DFT results

Compound, Space group, System, Theory, Result
Ag3Cu2In, P-6m2, "neutral In vacancy, 24-atom cell, from the pure elements", GGA-PBE, E_form -0.52 eV
intermetallic Cu3Ni, Pm-3m, -, MEAM (force field), elastic Debye temperature θ_D 385.2 K